First-principles data

We ran r²SCAN on V5CrPd2 [P-4m2] (remark: doubtful) and found that its near-Fermi-level density of states (DOS, window half-width ≈ 0.4 eV) is 0.986 states/eV per atom, its largest local spin magnetic moment μ_spin is 2.567 Bohr magnetons and its ΔH_mix relative to V3Pd (Pm-3n) and Cr3Pd (Pm-3n) is -72.97 meV atom⁻¹.

We ran optB86b-vdW on Hg substituting for In (next to 1 As and 5 Sb) in In7As3Sb4 [C2/m] (1 in 21) and found that its near-Fermi-level density of states (DOS, window half-width ≈ 0.4 eV) is 0.533 states/eV per atom.